First-principles data

Ba<sub>3</sub>Pt<sub>2</sub>ZrO<sub>9</sub> (P6<sub>3</sub>/mmc) (600 K) was studied in r2SCAN, where its median MFP of heat-carrying phonons equals 6.9 nm, its v<sub>median</sub> of heat-carrying phonons equals 2.6 km/s and its median τ of heat-carrying phonons equals 2.8 ps.

Within r2SCAN, La<sub>2</sub>RhCuAs<sub>2</sub>O<sub>2</sub> (P-4m2) (300 K) is found to have a median MFP of heat-carrying phonons of 5.2 nm, a v<sub>median</sub> of heat-carrying phonons of 2.2 km/s and a median τ of heat-carrying phonons of 2.3 ps.

TbCuS<sub>2</sub> (P2<sub>1</sub>/c) (300 K) was studied in r2SCAN, where its median MFP of heat-carrying phonons equals 38 nm, its v<sub>median</sub> of heat-carrying phonons equals 2.5 km/s and its median τ of heat-carrying phonons equals 15 ps.

GaGeMoO<sub>6</sub> (P4<sub>2</sub>nm) (600 K) was studied in r2SCAN+U, where its median MFP of heat-carrying phonons equals 19 nm, its v<sub>median</sub> of heat-carrying phonons equals 4.1 km/s and its median τ of heat-carrying phonons equals 4.0 ps.

lithium niobite (LiNbO<sub>2</sub>) (R3m) (600 K) was studied in r2SCAN, where its median MFP of heat-carrying phonons equals 11 nm, its v<sub>median</sub> of heat-carrying phonons equals 5.0 km/s and its median τ of heat-carrying phonons equals 2.0 ps.

Hf<sub>2</sub>TiNi<sub>2</sub>Pd<sub>2</sub>As<sub>4</sub> (Pm) (600 K) was studied in r2SCAN, where its median MFP of heat-carrying phonons equals 29 nm, its v<sub>median</sub> of heat-carrying phonons equals 2.4 km/s and its median τ of heat-carrying phonons equals 9.6 ps.

Ga3AlN4 (Pm) (at 600 K) was studied in r2SCAN, where its median MFP of heat-carrying phonons equals 200 nm, its v<sub>median</sub> of heat-carrying phonons equals 4.3 km/s and its median τ of heat-carrying phonons equals 43 ps.

Sr2GeO4 (P21/c) (at 600 K) was studied in r2SCAN, where its median MFP of heat-carrying phonons equals 6.6 nm, its v<sub>median</sub> of heat-carrying phonons equals 2.6 km/s and its median τ of heat-carrying phonons equals 2.1 ps.

CsVP<sub>2</sub>S<sub>7</sub> (C2) (300 K) was studied in r2SCAN, where its median MFP of heat-carrying phonons equals 2.7 nm, its v<sub>median</sub> of heat-carrying phonons equals 1.4 km/s and its median τ of heat-carrying phonons equals 1.8 ps.

zinc monoxide (ZnO) (P6<sub>3</sub>mc) (300 K) was studied in r2SCAN, where its median MFP of heat-carrying phonons equals 97 nm, its v<sub>median</sub> of heat-carrying phonons equals 2.7 km/s and its median τ of heat-carrying phonons equals 39 ps.

Within r2SCAN, SrSnB<sub>2</sub>S<sub>6</sub> (R-3) (300 K) is found to have a median MFP of heat-carrying phonons of 18 nm, a v<sub>median</sub> of heat-carrying phonons of 2.4 km/s and a median τ of heat-carrying phonons of 7.2 ps.

Within r2SCAN+rVV10, Sr<sub>2</sub>ZnAs<sub>2</sub> (Cmc2<sub>1</sub>) (600 K) is found to have a median MFP of heat-carrying phonons of 8.8 nm, a v<sub>median</sub> of heat-carrying phonons of 2.2 km/s and a median τ of heat-carrying phonons of 3.5 ps.